Calculated properties

tetragonal GeHfO8SiZr (space group I-4, tetragonal) was studied in PBE, where its energy of mixing from Zr2GeSiO8 and Hf2GeSiO8 in the I-4 structure equals 0.327 meV/atom.